First-principles data

| Formula | Method | Remark | Energy of substitutional Ru relative to the lowest-energy Ru configuration there [eV] | Energy of the Ru–vacancy complex on Rh sites above the most stable Ru configuration there [eV] | Interstitial or interstitialcy Ru defect energy, with the most stable Ru state there as zero [eV] |
|---|---|---|---|---|---|
| grain boundary diffusion of Ru along the Σ5 (310)[001] symmetric tilt grain boundary in fcc Rh | r²SCAN | this method missed its lab check | 0.00 | 1.42 | 1.14 |